Calculated properties

| Crystal | Symmetry | System | Functional | Remark | Result |
|---|---|---|---|---|---|
| methylated a-SiO2 representing SiOCH, with surface densities of 2.8 nm⁻² for Si-CH3 and 1.4 nm⁻² for OH | - | reaction O-[C3H9Si]* + Ru(acac)3 → O-Ru(acac)2* + [C3H9Si]acac (Ru(acac)3 = tris(acetylacetonato)ruthenium) at a full inhibitor layer of (dimethylamino)trimethylsilane (bound by SiMe3(NMe2) + H* → SiC3H9* + C2H7N; 0.7 per nm²), supercell area of 1.45 nm² | HSE06-D3(BJ)//r2SCAN+rVV10 | not checked against measurements; a higher saddle may lie on the way; crowded by its periodic images; from a constrained structure, not a true saddle; one patch of a glass that a learned potential made; the slab may have a lower form | energy barrier with respect to the adsorbed state 3.10 eV |
| β-Si3N4(0001) functionalized with NH2 at 6.0/nm² and NH at 6.0/nm² | - | band of the wag of NH2 bonded to two Si (one mode per cell) at the reacting site after the step N-MoF5* + NH3 → N-MoF4(NH2)* + HF (earlier: MoF6 binds at N-H and loses F as HF; one surface proton had also moved), simulation cell of 1.5 nm² | DFT-PBEsol | such values missed their lab check in r2SCAN+rVV10; the product may have lower forms | harmonic frequency ω 1229 cm-1 |
| clean (110) surface of molybdenum | - | 1-hexyne adsorbed, supercell area of 1.12 nm² | optB88-vdW//r2SCAN+rVV10 | not checked against measurements | molecular E_ads, negative for exothermic adsorption -4.13 eV |
| the gas-phase dissociative ionization e⁻ + Ir(EtCp)(C2H4) → Ir(C2H4) + EtCp⁺ + 2 e⁻ | - | - | r2SCAN-D4//ωB97X-D3(BJ) | not checked against measurements; a ground state's spin is unsure | Eth (thermochemical, 0 K) 11.66 eV |
| TiAl3 | I4/mmm | Ga on Al's site, the lowest of the inequivalent sites, rich limits set by the pure elements or spontaneous vacancies, ignoring other compounds | optB86b-vdW on r2SCAN geometries | not checked against measurements | defect formation energy of dissolved Ga, Ti-rich chemical potentials, bulk Ga reference -0.58 eV; defect formation energy of dissolved Ga, Al-rich chemical potentials, bulk Ga reference -0.05 eV |
| monoclinic hafnium(IV) oxide | - | C-Mg pair (C_O–Mg_Hf), charge state +2, at the O site coordinated by 3 Hf at 2.04–2.14 Å | DFT-r2SCAN | - | q_Bader(O) at 3.5 Å from the defect centre (mean of 2 atoms, lower-valued of 2 distinct sets there) -1.33 e; Bader charge on a single O atom at 3.5 Å from the defect centre, the higher of 2 distinct values there -1.29 e; O Bader charge (one atom, 4.0 Å from the defect center) -1.30 e; Hf Bader charge (one atom, 4.1 Å from the defect center) 2.65 e; O Bader charge (one atom, 4.1 Å from the defect center) -1.34 e |
| alpha-titanium | P63/mmc | H interstitial defect (H_i), at the global minimum of its migration energy profile | DFT-PBEsol | a rival form or path lies close; this method missed its lab check | minimum principal component of the elastic dipole tensor (positive = expansive) 1.2 eV; intermediate eigenvalue of the elastic dipole tensor (positive for lattice expansion) 1.2 eV; P1 (elastic dipole principal values ordered P1 ≥ P2 ≥ P3, positive for dilatation of the crystal) 1.5 eV |
| a-InGaZnO4 model prepared by cooling at 270 K/ps | - | O atom (bonded to 2 In and 2 Ga; 2.96 Å from the defect) at interstitial H (charge -1; as H on metal; nearest metals Ga at 1.7 Å, In at 2.0 Å, In at 2.7 Å, Ga at 3.1 Å and Ga at 3.1 Å) | DFT-r2SCAN | such values missed their lab check; a learned potential made the glass; usually not the lowest form at this charge | ¹⁷O C_Q 1.33 MHz; asymmetry parameter of the nuclear quadrupole interaction 0.42 |
| elementary step SiHI3* + * → SiHI2* + I* on NiSi2(111) with Si termination | - | - | RPBE//rev-vdW-DF2 | not checked against measurements | reaction energy relative to isolated adsorbed species, without coadsorbate interactions -1.10 eV |
| Al(C2H5)2F(a) → Al(C2H5)2(a) + F(a) on NiAl(110)-Al/Ni | - | - | RPBE//rev-vdW-DF2 | this method puts whole depositions too far uphill | reaction energy relative to isolated adsorbed species, without coadsorbate interactions 0.44 eV |
| TiN(001)/monoclinic HfO2(010)/TiN(001) capacitor | - | C on O's site (2.2 Å into the monoclinic HfO2(010) from the electrode's outer plane; nearest its centre are C at 0.0 Å, Ti at 2.0 Å and Hf at 2.1 Å) in a stack | PBEsol on r2SCAN geometries | atoms' shifts narrowly missed their lab check; one small model of the interface; the stack has a lower, rebuilt form; includes a wider rearrangement of the stack | defect-induced O 1s BE shift in the initial-state approximation (one atom, 3.3 Å from the defect center) -0.32 eV; defect-induced Ti 2p BE shift in the initial-state approximation (one atom, 3.6 Å from the defect center) 0.13 eV; defect-induced O 1s BE shift in the initial-state approximation (one atom, 3.6 Å from the defect center) 0.50 eV |
| an isolated pair of neutral Zn and In atoms | - | lowest electronic state found, relative to the separate atoms | scalar-relativistic MP2 | not checked against measurements | interatomic potential at 0.8 Å 420.5 eV; interatomic potential at 0.9 Å 266.9 eV; interatomic potential at 1 Å 168.7 eV; interatomic potential at 1.1 Å 105.2 eV; interatomic potential at 1.2 Å 66.26 eV; interatomic potential at 1.3 Å 42.37 eV |
| Si–C scission (cluster: Si(OSiH3)(OH)2-CH3, model for: low-k OSG, etchant: aq. OH⁻) | - | microsolvated by 3 extra waters, 1 mol/L etchant, associative route | DLPNO-CCSD(T)/CBS//B3LYP-D4 plus ωB97M-V/SMD solvation | this method missed its lab check; B3LYP-D4 and ωB97M-V disagree, so the saddle may be misplaced | overall free-energy barrier ΔG‡ (25 °C, largest climb from the reactants or any earlier minimum) 128.9 kJ/mol; base-10 logarithm of the per-bond Eyring rate in s⁻¹ at 25 °C and an etchant concentration of 1 mol L⁻¹ -9.8 |
| [SbF4(H2O)]- in aqueous media | - | distorted square pyramid, spin multiplicity 1 | ωB97M-V/SMD//B3LYP-D4 with no outer waters | - | smallest Wiberg bond order among the Sb–F bonds 0.41; highest Wiberg bond index (WBI) between Sb and F 0.53; Wiberg index of the antimony–water bond 0.12 |
| the reaction 3 Ir(CH2CHCH2)3(g) + 5 SiH3N(CH3)2(g) → Ir3Si5(s) + 32/3 CH3CHCH2(g) + 5 HCN(g) + 21/2 H2(g) | - | - | ωB97M-V with measured sublimation enthalpies and rev-vdW-DF2's formation energy of the solid | this method missed its lab check | enthalpy of reaction at 298 K -1.11 eV |
| diamond cubic elemental silicon | - | B–vacancy pair (B_Si–Va_Si), charge -1, spin 1, about C3v symmetry, nucleus: Si with 4 Si at 2.36 to 2.37 Å, 3.97 Å from the atom with the most spin, mean of 3 alike | DD-PBE0 on HSE06 geometries | - | ∫(ρ↑ − ρ↓) dV over the atom's Voronoi cell 0.026 electrons |
| pristine (111) facet of Cu | - | ordered monolayer of the phosphonic acid C12H27O3P (R-PO(OH)2 → RPO3* + H2, R = dodecyl) | r2SCAN+rVV10 on rev-vdW-DF2 geometries | not checked against measurements; a small difference, which magnifies errors; at one density or more, includes a rearrangement of the surface; at one density or more, without spin, though the layer may be magnetic | energy change per molecule added on taking the packing density from 4.55 to 5.21 per nm² (negative if energy is released) 1.4 eV |
| Si–O scission by HF(aq) in Si(OH)3-OPO(OH)2 (PSG cluster model) | - | microsolvated by 3 extra waters, 1 mol/L etchant, associative route | PBE0-D3(BJ)/SMD//B3LYP-D4 | this method missed its lab check; the change with temperature is unreliable | base-10 logarithm of the per-bond Eyring rate in s⁻¹ at 80 °C and an etchant concentration of 1 mol L⁻¹ 6.7 |
| pristine rhodium (111) substrate | - | N atom (bonded to O, and to 3 Rh of the surface) of intact adsorbed NO, coverage 1.01 × 10¹⁴ cm⁻² | PBEsol ΔSCF on r2SCAN+rVV10 geometries | not checked against measurements | N 1s CLS relative to N coordinated to 3 H in an isolated NH3 molecule, with the pre-adsorption surface work function added 0.31 eV |
| gaseous Mo(Me-amd)2⁺ | - | cation of: bis(N,N'-dimethylacetamidinato)molybdenum | ωB97M-V//ωB97X-D3(BJ) | - | GS spin multiplicity 4 |
| neutral Cl atom interacting with a neutral Cs atom in vacuum | - | state: lowest found, energy reference: free atoms | scalar-relativistic ωB97M-V | not checked against measurements | interatomic potential at 0.6 Å 966.9 eV; interatomic potential at 0.7 Å 586.4 eV; interatomic potential at 0.8 Å 380.9 eV; interatomic potential at 0.9 Å 258.3 eV; interatomic potential at 1 Å 178.7 eV; interatomic potential at 1.1 Å 124.3 eV |
| neutral Ga atom interacting with a neutral Xe atom in vacuum | - | b = 0 trajectory on the lowest electronic state found, as a function of relative translational energy | scalar-relativistic ωB97M-V | not checked against measurements | minimum approach distance at an energy of 1000 eV 0.657 Å; minimum approach distance at an energy of 3000 eV 0.4656 Å |
| clean (001) surface of C54-type TiSi2 | - | inhibitor layer of butanethiol (bound by BuSH → C4H9S* + H*), supercell area of 1.57 nm² | r2SCAN+rVV10 | this method missed its lab check on layers' densities and losses; the slab has a lower form | ΔE_rxn per added molecule, 3.8 → 4.5 nm⁻² -1.46 eV; ΔE_rxn per added molecule, 4.5 → 5.1 nm⁻² -1.42 eV; ΔE_rxn per added molecule, 5.1 → 5.7 nm⁻² -0.54 eV |
| Ta at the [1-100](11-21) STGB in hcp Ru (tilt axis [1-100], boundary plane (11-21)) | - | substituting for Ru on the boundary plane, one solute atom per 0.84 nm² | DFT-r2SCAN | this method missed its lab check | energy change on moving the solute from a substitutional site in bulk Ru to the segregation site -0.24 eV |
| hexagonal La2O3 | P-3m1 | vacancy of O, on the O site with 4 La neighbours at a mean 2.39 Å, net spin 1 μB at charge -1 and 2 μB at charge -2, in a metastable form at charge -1 | HISS | one charge is never the lowest (negative U); the spin is unsure | configuration coordinate displacement ΔQ for the -1/-2 transition 2.77 amu^½ Å; largest atomic displacement between the -1 and -2 charge states 0.18 Å |
| decomposition of Al(CH3CH(CH2)CH3)2Br* to Al(CH3CH(CH2)CH3)Br* and CH3CH(CH2)CH3* on the Al/Sc-terminated (111) surface of Al3Sc | - | - | r2SCAN+rVV10//rev-vdW-DF2 | this method puts whole depositions too far uphill | reaction energy relative to isolated adsorbed species, without coadsorbate interactions -0.12 eV |
| amorphous Ta2O5 with 4.7 OH per nm² | - | bis(ethylcyclopentadienyl)ruthenium adsorbed on a full inhibitor layer of acetylacetone (enol) (bound by Hacac + OH* → C5H7O2* + H2O; 3.1 per nm²), 1.27 nm² cell | transition-state theory on HSE06-D3(BJ)//r2SCAN+rVV10 | not checked against measurements; crowded by its periodic images; one patch of a glass that a learned potential made; the slab has a lower form; with estimated vibrations | Arrhenius activation energy for molecular desorption (250 °C) 0.83 eV; log10(k_des/s⁻¹) for molecular desorption at 150 °C 8.3; log10(k_des/s⁻¹) for molecular desorption at 250 °C 10.2; log10(k_des/s⁻¹) for molecular desorption at 350 °C 11.5 |
| an isolated pair of neutral Zn and Xe atoms | - | lowest electronic state found, positive if the Xe end is positive | scalar-relativistic r2SCAN | - | μ at 3.5 Å separation 0.57 D; μ at 3.75 Å separation 0.34 D |
| GaN (10-10) surface, otherwise clean | - | reaction OH* → O* + H* (decomposition of an adsorbed fragment; the group's H moves to a surface N atom that is three or more bonds from its site, and its O atom bonds to a surface Ga atom that is two bonds from its site) at two bonded surface atoms (Ga-OH and N-H), surface supercell of 1.32 nm² | transition-state theory on rev-vdW-DF2//r2SCAN+rVV10 | r2SCAN+rVV10 missed its lab check on barriers | log10(k/s⁻¹) at 700 °C 5.6; log10(k/s⁻¹) at 900 °C 6.8; log10(k/s⁻¹) at 1100 °C 7.5 |
| vacuum-separated ZrO2 (101) slab containing 8 cation planes and constructed from the non-centrosymmetric orthorhombic structure (space group Pca2_1) | - | NH-for-O substitution on both sides, 3 per side per 37 Å² cell, polar c-axis, sides named by the as-cut polarization direction | r2SCAN+rVV10 | not checked against measurements; the film left that phase as it relaxed, and what it became depends on the search | ECN of cation layer 1 from the P+ surface 5.4; ECN of cation layer 2 from the P+ surface 6.1; ECN of cation layer 3 from the P+ surface 6.7; ECN of cation layer 4 from the P+ surface 6.5; ECN of cation layer 5 from the P+ surface 6.5; ECN of cation layer 6 from the P+ surface 6.7 |
| reaction 2 Ru(EtCp)2(g) + 3 SiH4(g) → Ru2Si3(s) + 8/3 cyclo[C(CHCH3)CHCHCHCH](g) + 8/3 C2H4(g) + 4 CH4(g) | - | - | ωB97M-V with measured sublimation enthalpies and rev-vdW-DF2's formation energy of the solid | this method missed its lab check | enthalpy of reaction at 298 K -2.85 eV |
| HN(CH3)2 adsorbed on the W (110) facet | - | - | optB88-vdW//rev-vdW-DF2 | the same calculation in rev-vdW-DF2 missed its lab check on binding energies | harmonic Gibbs free energy of adsorption at 10 Pa and 200 °C -0.13 eV; harmonic Gibbs free energy of adsorption at 10 Pa and 300 °C 0.12 eV; harmonic Gibbs free energy of adsorption at 10 Pa and 400 °C 0.38 eV |